We ran DFT (PBEsol) on calcium-doped HfO₂, antipolar orthorhombic phase (Pbca), 3.12% of cation sites doped, 1.56% of oxygen sites vacant as compensation (clamped to the polar phase's (001) plane at 0% biaxial strain, in its own lowest orientation, one quasi-random Hf31CaO63 cell) (remark: not checked against measurements) and found that its film energy relative to the polar orthorhombic phase (Pca2_1) film is -13.6 meV per formula unit.
When HfO₂ + 6.25 at.% Si (cation basis), orthorhombic Pbca, antipolar (clamped to the polar phase's (001) plane at -2% biaxial strain, in its own lowest orientation, one quasi-random Hf30Si2O64 cell) is calculated with r2SCAN meta-GGA (remark: not checked against measurements), the film energy relative to the polar orthorhombic phase (Pca2_1) film is 0.5 meV per formula unit.
We ran DFT-LDA on Hf₀.₅Zr₀.₅O₂ (polar orthorhombic Pca2₁) doped with Mg on 3.12% of the cation sublattice and charge-balanced by vacancies on 1.56% of O sites (clamped to the polar phase's (111) plane at -2% biaxial strain, in its own lowest orientation, one quasi-random Zr16Hf15MgO63 cell) (remark: not checked against measurements) and found that its film energy relative to the polar orthorhombic phase (Pca2_1) film is 0.0 meV per formula unit.
We ran r²SCAN+rVV10 on gadolinium-doped ZrO₂, antipolar orthorhombic phase (Pbca), 6.25% of cation sites doped, 1.56% of oxygen sites vacant as compensation (clamped to the polar phase's (111) plane at -2% biaxial strain, in its own lowest orientation, one quasi-random Zr30Gd2O63 cell) (remark: not checked against measurements; the polar phase is strongly distorted) and found that its film energy relative to the polar orthorhombic phase (Pca2_1) film is -4.3 meV per formula unit.
We ran HSE06 on r²SCAN+rVV10 geometries on antipolar orthorhombic (Pbca) HfO2 (clamped to the polar phase's (101) plane at +1% biaxial strain, in its own lowest orientation) (remark: not checked against measurements) and found that its film energy relative to the polar orthorhombic phase (Pca2_1) film is -10.0 meV per formula unit.
When t-phase HfO₂ (P42/nmc) with 3.12% Mg (cation-site basis) and 1.56% compensating O vacancies (O-site basis) (clamped to the polar phase's (001) plane at -3% biaxial strain, in its own lowest orientation, one quasi-random Hf31MgO63 cell) is calculated with HSE06 on r²SCAN+rVV10 geometries (remark: the same calculation in r2SCAN+rVV10 missed its lab check; the tetragonal cell is distorted, and is tetragonal only on average), the film energy relative to the polar orthorhombic phase (Pca2_1) film is 10.8 meV per formula unit.
When ZrO₂ + 6.25 at.% Ce (cation basis), orthorhombic Pbca, antipolar (clamped to the polar phase's (001) plane at -3% biaxial strain, in its own lowest orientation, one quasi-random Zr30Ce2O64 cell) is calculated with HSE06 on r²SCAN+rVV10 geometries (remark: not checked against measurements), the film energy relative to the polar orthorhombic phase (Pca2_1) film is -70.6 meV per formula unit.
We ran DFT (PBEsol) on vacancy-compensated Sc-doped ZrO₂ (monoclinic, P21/c) with 6.25% Sc on cation sites and 1.56% vacancies on O sites (clamped to the polar phase's (001) plane at -2% biaxial strain, in its own lowest orientation, one quasi-random Zr30Sc2O63 cell) (remark: not checked against measurements) and found that its film energy relative to the polar orthorhombic phase (Pca2_1) film is -39.3 meV per formula unit.
When antipolar orthorhombic (Pbca) ZrO2 with Mg on 3.12% of the cation sites and compensating vacancies on 1.56% of the O sites (clamped to the polar phase's (001) plane at -3% biaxial strain, in its own lowest orientation, one quasi-random Zr31MgO63 cell) is calculated with r2SCAN meta-GGA (remark: not checked against measurements), the film energy relative to the polar orthorhombic phase (Pca2_1) film is -76.5 meV per formula unit.
We ran DFT (PBEsol) on antipolar orthorhombic (Pbca) HfO2 with Ba on 3.12% of the cation sites and compensating vacancies on 1.56% of the O sites (clamped to the polar phase's (111) plane at +3% biaxial strain, in its own lowest orientation, one quasi-random Hf31BaO63 cell) (remark: not checked against measurements) and found that its film energy relative to the polar orthorhombic phase (Pca2_1) film is -0.6 meV per formula unit.
We ran DFT-LDA on HfO₂ + 6.25 at.% Ce (cation basis), orthorhombic Pbca, antipolar (clamped to the polar phase's (111) plane at +3% biaxial strain, in its own lowest orientation, one quasi-random Hf30Ce2O64 cell) (remark: not checked against measurements) and found that its film energy relative to the polar orthorhombic phase (Pca2_1) film is -7.0 meV per formula unit.
When yttrium-doped Hf₀.₅Zr₀.₅O₂, antipolar orthorhombic phase (Pbca), 6.25% of cation sites doped, 1.56% of oxygen sites vacant as compensation (clamped to the polar phase's (001) plane at 0% biaxial strain, in its own lowest orientation, one quasi-random Hf15Zr15Y2O63 cell) is calculated with r2SCAN meta-GGA (remark: not checked against measurements), the film energy relative to the polar orthorhombic phase (Pca2_1) film is -7.4 meV per formula unit.
We ran DFT-LDA on t-phase ZrO₂ (space group P42/nmc) (clamped to the polar phase's (001) plane at 0% biaxial strain, in its own lowest orientation) (remark: the same calculation in r2SCAN+rVV10 missed its lab check) and found that its film energy relative to the polar orthorhombic phase (Pca2_1) film is 22.7 meV per formula unit.
When Hf₀.₅Zr₀.₅O₂ (polar orthorhombic Pca2₁) doped with Gd on 6.25% of the cation sublattice and charge-balanced by vacancies on 1.56% of O sites (clamped to the polar phase's (111) plane at +2% biaxial strain, in its own lowest orientation, one quasi-random Hf15Zr15Gd2O63 cell) is calculated with r2SCAN meta-GGA (remark: not checked against measurements), the film energy relative to the polar orthorhombic phase (Pca2_1) film is 0.0 meV per formula unit.
We ran r²SCAN+rVV10 on Hf₀.₅Zr₀.₅O₂ + 6.25 at.% Si (cation basis), orthorhombic Pbca, antipolar (clamped to the polar phase's (111) plane at -1% biaxial strain, in its own lowest orientation, one quasi-random Hf15Zr15Si2O64 cell) (remark: not checked against measurements) and found that its film energy relative to the polar orthorhombic phase (Pca2_1) film is 11.0 meV per formula unit.
We ran r2SCAN meta-GGA on polar orthorhombic (Pca21) Hf0.5Zr0.5O2 with Ge on 6.25% of the cation sites (clamped to the polar phase's (001) plane at -3% biaxial strain, in its own lowest orientation, one quasi-random Hf15Zr15Ge2O64 cell) (remark: not checked against measurements) and found that its film energy relative to the polar orthorhombic phase (Pca2_1) film is -48.4 meV per formula unit.
When t-phase ZrO₂ (P42/nmc) with 3.12% Ba (cation-site basis) and 1.56% compensating O vacancies (O-site basis) (clamped to the polar phase's (111) plane at -1% biaxial strain, in its own lowest orientation, one quasi-random Zr31BaO63 cell) is calculated with r²SCAN+rVV10 (remark: this method missed its lab check), the film energy relative to the polar orthorhombic phase (Pca2_1) film is 18.1 meV per formula unit.
We ran HSE06 on r²SCAN+rVV10 geometries on antipolar orthorhombic (Pbca) Hf0.5Zr0.5O2 with Ti on 6.25% of the cation sites (clamped to the polar phase's (111) plane at +2% biaxial strain, in its own lowest orientation, one quasi-random Hf15Zr15Ti2O64 cell) (remark: not checked against measurements) and found that its film energy relative to the polar orthorhombic phase (Pca2_1) film is 17.5 meV per formula unit.
When tetragonal P42/nmc ZrO₂ with Ti substituting 6.25% of the cations (clamped to the polar phase's (111) plane at -2% biaxial strain, in its own lowest orientation, one quasi-random Zr30Ti2O64 cell) is calculated with HSE06 on r²SCAN+rVV10 geometries (remark: the same calculation in r2SCAN+rVV10 missed its lab check), the film energy relative to the polar orthorhombic phase (Pca2_1) film is -7.6 meV per formula unit.
When vacancy-compensated Al-doped Hf₀.₅Zr₀.₅O₂ (monoclinic, P21/c) with 6.25% Al on cation sites and 1.56% vacancies on O sites (clamped to the polar phase's (001) plane at -2% biaxial strain, in its own lowest orientation, one quasi-random Hf15Zr15Al2O63 cell) is calculated with DFT (PBEsol) (remark: not checked against measurements), the film energy relative to the polar orthorhombic phase (Pca2_1) film is -39.0 meV per formula unit.
We ran r2SCAN meta-GGA on t-phase Hf₀.₅Zr₀.₅O₂ (P42/nmc) with 3.12% Ca (cation-site basis) and 1.56% compensating O vacancies (O-site basis) (clamped to the polar phase's (001) plane at -1% biaxial strain, in its own lowest orientation, one quasi-random Zr16Hf15CaO63 cell) (remark: the same calculation in r2SCAN+rVV10 missed its lab check) and found that its film energy relative to the polar orthorhombic phase (Pca2_1) film is 40.8 meV per formula unit.
When antipolar orthorhombic (Pbca) ZrO2 with Sr on 3.12% of the cation sites and compensating vacancies on 1.56% of the O sites (clamped to the polar phase's (001) plane at -3% biaxial strain, in its own lowest orientation, one quasi-random Zr31SrO63 cell) is calculated with DFT (PBEsol) (remark: not checked against measurements), the film energy relative to the polar orthorhombic phase (Pca2_1) film is -78.7 meV per formula unit.
We ran DFT-LDA on vacancy-compensated Sr-doped HfO₂ (monoclinic, P21/c) with 3.12% Sr on cation sites and 1.56% vacancies on O sites (clamped to the polar phase's (111) plane at 0% biaxial strain, in its own lowest orientation, one quasi-random Hf31SrO63 cell) (remark: not checked against measurements; the monoclinic phase is strongly distorted) and found that its film energy relative to the polar orthorhombic phase (Pca2_1) film is 63.3 meV per formula unit.
When ZrO₂ (polar orthorhombic Pca2₁) doped with Ca on 3.12% of the cation sublattice and charge-balanced by vacancies on 1.56% of O sites (clamped to the polar phase's (001) plane at -3% biaxial strain, in its own lowest orientation, one quasi-random Zr31CaO63 cell) is calculated with r2SCAN meta-GGA (remark: not checked against measurements), the film energy relative to the polar orthorhombic phase (Pca2_1) film is -59.1 meV per formula unit.
When vacancy-compensated La-doped Hf₀.₅Zr₀.₅O₂ (monoclinic, P21/c) with 6.25% La on cation sites and 1.56% vacancies on O sites (clamped to the polar phase's (001) plane at -3% biaxial strain, in its own lowest orientation, one quasi-random Hf15Zr15La2O63 cell) is calculated with r²SCAN+rVV10 (remark: not checked against measurements), the film energy relative to the polar orthorhombic phase (Pca2_1) film is -1.9 meV per formula unit.
When t-phase Hf₀.₅Zr₀.₅O₂ (P42/nmc) with 6.25% Ga (cation-site basis) and 1.56% compensating O vacancies (O-site basis) (clamped to the polar phase's (001) plane at -1% biaxial strain, in its own lowest orientation, one quasi-random Hf15Zr15Ga2O63 cell) is calculated with HSE06 on r²SCAN+rVV10 geometries (remark: the same calculation in r2SCAN+rVV10 missed its lab check), the film energy relative to the polar orthorhombic phase (Pca2_1) film is 14.4 meV per formula unit.
When Ti-doped monoclinic HfO₂ (P21/c) with 6.25% of cation sites substituted (clamped to the polar phase's (001) plane at -2% biaxial strain, in its own lowest orientation, one quasi-random Hf30Ti2O64 cell) is calculated with r2SCAN meta-GGA (remark: not checked against measurements), the film energy relative to the polar orthorhombic phase (Pca2_1) film is -57.1 meV per formula unit.
We ran r²SCAN+rVV10 on P21/c-Hf₀.₅Zr₀.₅O₂ (clamped to the polar phase's (111) plane at -2% biaxial strain, in its own lowest orientation, one quasi-random Hf16Zr16O64 cell) (remark: not checked against measurements; the monoclinic phase is strongly distorted) and found that its film energy relative to the polar orthorhombic phase (Pca2_1) film is 11.3 meV per formula unit.
When tetragonal (P42/nmc) ZrO2 with Y on 6.25% of the cation sites and compensating vacancies on 1.56% of the O sites (clamped to the polar phase's (001) plane at +1% biaxial strain, in its own lowest orientation, one quasi-random Zr30Y2O63 cell) is calculated with HSE06 on r²SCAN+rVV10 geometries (remark: the same calculation in r2SCAN+rVV10 missed its lab check), the film energy relative to the polar orthorhombic phase (Pca2_1) film is 21.7 meV per formula unit.
We ran HSE06 on r²SCAN+rVV10 geometries on tetragonal (P42/nmc) ZrO2 with Al on 6.25% of the cation sites and compensating vacancies on 1.56% of the O sites (clamped to the polar phase's (001) plane at -1% biaxial strain, in its own lowest orientation, one quasi-random Zr30Al2O63 cell) (remark: the same calculation in r2SCAN+rVV10 missed its lab check) and found that its film energy relative to the polar orthorhombic phase (Pca2_1) film is 0.0 meV per formula unit.
When monoclinic (P21/c) Hf0.5Zr0.5O2 with Ce on 6.25% of the cation sites (clamped to the polar phase's (111) plane at 0% biaxial strain, in its own lowest orientation, one quasi-random Hf15Zr15Ce2O64 cell) is calculated with r²SCAN+rVV10 (remark: not checked against measurements; the monoclinic phase is strongly distorted), the film energy relative to the polar orthorhombic phase (Pca2_1) film is 44.7 meV per formula unit.